Task: estimate the vdW-DF3-opt1 result for Bi3Se4 [R-3m].
Answer: DOS within ~0.4 eV of E_F 0.385 states/eV per atom

Q: What does BEEF-vdW give for Pd4Ni4Ge5Si3 [No. 6]?
A: The DOS within ~0.4 eV of E_F is 0.315 states/eV per atom.

Task: estimate the optB88-vdW result for LaIr2SnSb [No. 67].
Answer: DOS within ~0.4 eV of E_F 0.632 states/eV per atom

Q: What does DFT-HSE06 give for a neutral missing titanium atom (v_Ti) in TiW2Al5 [No. 123] (32-site supercell)?
A: The DOS within ~0.4 eV of E_F is 0.366 states/eV per atom.

Q: What does DFT-r2SCAN give for an arsenic-for-sulfur substitution (As_S) (site 1 of 5) in Hf3Ta2S5Se5 [No. 156] (substituted fraction x = 1/15)?
A: The DOS within ~0.4 eV of E_F is 0.300 states/eV per atom.

Task: estimate the DFT-PBEsol result for Sc3Rh4Zn [No. 166] (remark: doubtful: the k-mesh, or the interpolation on it, may be too coarse).
Answer: DOS within ~0.4 eV of E_F 0.320 states/eV per atom

Q: What does DFT-r2SCAN give for a neutral missing hafnium atom (v_Hf) in Hf4CuGa [No. 124] (24-site supercell)?
A: The DOS within ~0.4 eV of E_F is 0.924 states/eV per atom.

Q: What does DFT-HSE06 give for Ti6TaSiC4 [No. 187]?
A: The DOS within ~0.4 eV of E_F is 0.363 states/eV per atom.

Task: estimate the DFT (LDA) result for an antimony-for-iridium substitution (Sb_Ir) in NiAs-type IrSn [No. 194] (5.56% Sb-doped).
Answer: DOS within ~0.4 eV of E_F 0.457 states/eV per atom

Task: estimate the TM result for Yb2Co3NiSi4 [No. 21].
Answer: DOS within ~0.4 eV of E_F 0.505 states/eV per atom

Task: estimate the DFT-r2SCAN result for a neutral missing thallium atom (v_Tl) in LaHg2Tl [No. 225] (32-site supercell).
Answer: DOS within ~0.4 eV of E_F 0.450 states/eV per atom

Task: estimate the DFT-r2SCAN result for a neutral zirconium-on-magnesium antisite defect (Zr_Mg) (next to 10 Mg and 2 Zr) in CaMg14Zr [No. 187] (32-site supercell).
Answer: DOS within ~0.4 eV of E_F 0.579 states/eV per atom

Task: estimate the DFT-PBEsol result for Ti7VC2N6 [No. 1].
Answer: DOS within ~0.4 eV of E_F 0.397 states/eV per atom

Task: estimate the HISS result for a germanium-for-indium substitution (Ge_In) in HfAuIn [No. 187] (substituted fraction x = 1/12) (remark: doubtful).
Answer: DOS within ~0.4 eV of E_F 0.317 states/eV per atom

Q: What does optPBE-vdW give for LaTi15Ni8 [No. 44]?
A: The DOS within ~0.4 eV of E_F is 1.524 states/eV per atom.

Task: estimate the HSE12 result for FeNi3B2 [No. 5].
Answer: DOS within ~0.4 eV of E_F 0.241 states/eV per atom, near-E_F spin polarization -22.92 % and maximum atom-resolved spin moment 3.043 μB